Simulation summary

Crystal & Symmetry & Case & Method & Ionization potential [eV] & lab value \\
\hline
BaNCSCl & P21/m, No. 11 & (010) surface, 4.6 Å film & DFT-r2SCAN & 6.71 & - \\
CaCdBr4 & C2/m, No. 12 & two-dimensional (2D) nanosheet, 2 layers & DFT (LDA) & 7.53 & - \\
ordered Sn0.5Ge0.5O2 & I-4m2, No. 119 & (100) surface, 3.9 Å film & DFT-r2SCAN & 7.98 & - \\
ordered LiCl0.5Br0.5 & P4/mmm, No. 123 & (110) surface, 16.0 Å film & HSE06@PBE & 7.76 & - \\
SnGePI & - & sheet & HSEsol & 5.46 & - \\
ordered Mg0.5Cd0.5Se & I-42d, No. 122 & (110) surface, 12.7 Å film & PBE+D3 & 6.01 & - \\
LiCuClBr & P3m1, No. 156 & (11-20) surface, 3.9 Å film & DFT-HSE06 & 6.27 & - \\
6R-PbI2 & - & two-dimensional (2D) nanosheet, 2 layers & DFT-HSE06 & 6.79 & - \\
BaAgAs & P63/mmc & (11-20) surface, 9.0 Å film & optB88-vdW & 3.50 & - \\
rock salt PbS & - & (001) surface, 17.7 Å film & PW91 & 4.36 & PbS (Fm-3m): ionisation energy 5 eV (photoemission threshold) \\
AlBN2 & Cm, No. 8 & (010) surface, 5.3 Å film & HSE06@PBE & 5.91 & - \\
CdCl2-type CoCl2 & R-3m, No. 166 & two-dimensional (2D) nanosheet, 2 layers & MS2 & 6.92 & - \\